Calculated properties

α-cristobalite SiO2(101) with 4.9 single silanols per nm², C atom (in a molecule with no bond to the surface; bonded to O and 2 C) of intact adsorbed acetone, coverage 0.61 per nm² / PBEsol ΔSCF on r²SCAN+rVV10 geometries (remark: its lab check passed, but had no case like this; less sure, as electrons probably drifted into a level that the hole pulls down) / carbon 1s ionisation energy referred to the adsorbate-free surface's vacuum level after calibration against a single measured line 294.03 eV